Computed values

Q: What does DFT (r2SCAN) give for the complex formed by substitutional silicon and the oxygen interstitial in diamond-cubic germanium (Fd-3m) (0 charge state, lattice parameters fixed at experimental values)?
A: The Bader charge of Ge (one atom 4.2 Å from the defect's centre) is 0.02 e, the Bader charge of Ge (one atom 4.3 Å from the defect's centre) is 0.01 e, the Bader charge of Ge (one atom 4.4 Å from the defect's centre) is -0.01 e, the Bader charge of Ge (mean over 2 atoms 4.5 Å from the defect's centre) is 0.00 e and the Bader charge of Ge (mean over 2 atoms 5.9 Å from the defect's centre) is -0.01 e.